DFT results

Task: estimate the r2SCAN+rVV10 result for tetragonal CaNi4Sb2 (space group #140).
Answer: density of states within about 0.4 eV of the Fermi energy 0.584 states/eV per atom

Task: estimate the BEEF-vdW result for Zn_Co in tetragonal Co8PdS8 (space group #139) (1-in-16 replacement).
Answer: density of states within about 0.4 eV of the Fermi energy 0.617 states/eV per atom

Q: What does TM give for rhombohedral PtPd2Ni4 (space group #160)?
A: The density of states within about 0.4 eV of the Fermi energy is 1.181 states/eV per atom, the DOS spin polarization near EF is -62.55 % and the maximum site-projected spin moment is 0.869 μB.

Task: estimate the HSE06 result for neutral H_i in hexagonal ScAgGa (space group #187) (36-site supercell).
Answer: density of states within about 0.4 eV of the Fermi energy 0.411 states/eV per atom

Q: What does HSE06 give for HfWC (space group P31m)?
A: The density of states within about 0.4 eV of the Fermi energy is 0.335 states/eV per atom.

Q: What does r2SCAN+SOC give for Pt_Ag in tetragonal Au2AgSn (space group #123) (1-in-8 replacement)?
A: The density of states within about 0.4 eV of the Fermi energy is 0.299 states/eV per atom.

Q: What does PBEsol give for monoclinic La2YSc (space group #8)?
A: The density of states within about 0.4 eV of the Fermi energy is 1.477 states/eV per atom.

Task: estimate the PBEsol result for neutral V_Al in hexagonal HfPtAl (space group #190) (36-site supercell).
Answer: density of states within about 0.4 eV of the Fermi energy 0.483 states/eV per atom